{"formula": "cubic Ca(110) contact to trigonal Si3N4(10-10)", "xc": "r2SCAN+rVV10 with HSE06 band edges", "remark": "this method failed a lab check: a barrier's change between two metals on one substrate", "electron barrier [eV]": 2.94, "hole barrier [eV]": 3.20}
{"formula": "I4/mmm MoSi2(110) on P-3m1 Pr2O2S(0001), fit 4", "xc": "r2SCAN+rVV10 with HSE06 band edges", "remark": "this method failed a lab check: a barrier's change between two metals on one substrate; 4f levels left out", "electron barrier [eV]": 1.15, "hole barrier [eV]": 2.73}
{"formula": "fcc Pt(111) contact to enargite Cu3AsS4(010)", "xc": "r2SCAN+rVV10 with HSE06 band edges", "remark": "this method failed a lab check: a barrier's change between two metals on one substrate", "electron barrier [eV]": 0.360, "hole barrier [eV]": 0.609}
{"formula": "fluorite-type NiSi2(111) contact to chalcopyrite-type CuPN2(110)", "xc": "r2SCAN+rVV10 with HSE06 band edges", "remark": "this method failed a lab check: a barrier's change between two metals on one substrate", "electron barrier [eV]": 1.93, "hole barrier [eV]": 1.36}
{"formula": "Fm-3m Ag(111) on P-43m Cu3NbS4(110)", "xc": "r2SCAN+rVV10 with HSE06 band edges", "remark": "this method failed a lab check: a barrier's change between two metals on one substrate", "electron barrier [eV]": 1.15, "hole barrier [eV]": 1.43}
{"formula": "hexagonal Nb3Te4(10-10) contact to rhombohedral PrAlO3(11-20), coincidence cell 2", "xc": "r2SCAN+rVV10 with HSE06 band edges", "remark": "this method failed a lab check: a barrier's change between two metals on one substrate; 4f levels left out", "electron barrier [eV]": 1.31, "hole barrier [eV]": 4.13}
{"formula": "P63/mmc Mg(10-11) on R-3m CaGa2As2(10-14)", "xc": "r2SCAN+rVV10 with HSE06 band edges", "remark": "this method failed a lab check: a barrier's change between two metals on one substrate", "electron barrier [eV]": 0.708, "hole barrier [eV]": -0.305}
{"formula": "fcc Cu(100) contact to tetragonal Ga2AsP(001) [zincblende (100)]", "xc": "r2SCAN+rVV10 with HSE06 band edges", "remark": "this method failed a lab check: a barrier's change between two metals on one substrate", "electron barrier [eV]": 1.13, "hole barrier [eV]": 0.633}
{"formula": "hexagonal NiSb(10-10) contact to cubic SrN2O6(100)", "xc": "r2SCAN+rVV10 with HSE06 band edges", "remark": "this method failed a lab check: a barrier's change between two metals on one substrate", "electron barrier [eV]": 1.11, "hole barrier [eV]": 4.67}
{"formula": "fcc Au(100) contact to tetragonal Cu2WS4(001)", "xc": "r2SCAN+rVV10 with HSE06 band edges", "remark": "this method failed a lab check: a barrier's change between two metals on one substrate", "electron barrier [eV]": 0.708, "hole barrier [eV]": 1.59}
{"formula": "monoclinic MoO2(10-1) contact to hexagonal CaP(10-10)", "xc": "r2SCAN+rVV10 with HSE06 band edges", "remark": "this method failed a lab check: a barrier's change between two metals on one substrate", "electron barrier [eV]": 0.558, "hole barrier [eV]": 0.468}
{"formula": "hexagonal NbB2(10-11) contact to rock-salt MgO(100)", "xc": "r2SCAN+rVV10 with HSE06 band edges", "remark": "this method failed a lab check: a barrier's change between two metals on one substrate", "electron barrier [eV]": 3.23, "hole barrier [eV]": 3.46}
{"formula": "delafossite PtCoO2(01-12) contact to orthorhombic LaInO3(001)", "xc": "r2SCAN+rVV10 with HSE06 band edges", "remark": "this method failed a lab check: a barrier's change between two metals on one substrate", "electron barrier [eV]": 2.10, "hole barrier [eV]": 2.25}
{"formula": "Pt(110) contact to 1L-ZrSe2", "xc": "r2SCAN+rVV10 with HSE06 band edges", "remark": "the sheet didn't stay whole; this method failed a lab check: a barrier's change between two contacts, against spectra", "electron barrier [eV]": 0.583, "hole barrier [eV]": 0.459}
{"formula": "rock-salt HoAs(100) contact to β-ThCl4(001)", "xc": "r2SCAN+rVV10 with HSE06 band edges", "remark": "this method failed a lab check: a barrier's change between two metals on one substrate; 4f levels left out", "electron barrier [eV]": 1.02, "hole barrier [eV]": 4.06}
{"formula": "hexagonal NbSe2(0001) contact to trigonal Ge2As2Te5(0001)", "xc": "r2SCAN+rVV10 with HSE06 band edges", "remark": "this method failed a lab check: a barrier's change between two metals on one substrate", "electron barrier [eV]": 0.455, "hole barrier [eV]": -0.00376}